Within the Bethe-Salpeter equation for an X-ray absorption spectrum (on r²SCAN's bands), rhombohedral (HF)3(NF3) (space group R3) is found to have a σ_abs at the first N K-edge XAS peak (BSE) of 26.286 Mb.

TlF-I (space group P4/nmm) was studied in HSE06, where its calculated Eg (direct) equals 3.84 eV.

Within r²SCAN, orthorhombic KNa2AgO2 (space group Pnnm) is found to have a formation energy of -1.1 eV atom⁻¹.

RbVB2O6 (space group Cc) was studied in r²SCAN, where its total magnetic moment per atom equals 0.0 μB per atom.

Within GGA-PBEsol, chalcopyrite CaGeN2 is found to have a formation energy of -0.8 eV atom⁻¹.

Within r²SCAN with spin-orbit coupling, monoclinic InTeCl (indium telluride chloride) (space group Pm) is found to have a r²SCAN spin-splitting energy ΔE at the VBM of 0.000 meV, a Rashba parameter at the VBM (r2SCAN) of 0.06 eV Å, a single-axis spin fraction at the valence band edge in r²SCAN of 100 %, an overall uniaxial spin fraction at the valence band maximum in r²SCAN of 99 % and a r2SCAN spin splitting at the conduction band minimum of 0.000 meV.

Within r²SCAN, Ca2Pd2In (space group C2/c) is found to have a crystal density of 5.91 g cm⁻³, a formation energy ΔEcp relative to the most competing phases of -34 meV atom⁻¹, a cohesive energy of 3.72 eV atom⁻¹ and a DOS at the Fermi level of 0.28 per eV per atom.

Within r²SCAN+rVV10, monoclinic BaNb2O3N2 (space group C2/m) is found to have a frequency of the lowest Γ-point optical mode of -161 cm⁻¹ and a maximum zone-center phonon frequency with LO-TO splitting of 827 cm⁻¹.

trigonal MoN2H (space group P3m1) was studied in r²SCAN, where its formation energy equals -0.3 eV atom⁻¹.

rhombohedral Li5Pb2 (space group R-3m) was studied in r²SCAN, where its formation energy equals -0.4 eV atom⁻¹.

Within HSE06, trigonal LiAlMo2O8 (lithium aluminum molybdate) (space group P-3m1) is found to have a calculated Eg (direct) of 5.37 eV.

Within r²SCAN+rVV10, orthorhombic LiBeBr3 (space group C222_1) is found to have a calculated energy gap of 5.7 eV.

Within GGA-PBEsol, tetragonal PdAg (space group P4/nmm) is found to have a total magnetic moment per atom of 0.0 μB per atom.

tetragonal KCo2Sb2 (space group I4/mmm) was studied in r²SCAN+rVV10, where its average volume per atom equals 23 Å^3/atom.

Within r²SCAN, hexagonal ScCrC2 (space group P6_3/mmc) is found to have a total magnetic moment per atom of 0.0 μB per atom.

SrAg (space group Pnma) was studied in r²SCAN+rVV10, where its total magnetic moment per atom equals 0.0 μB per atom.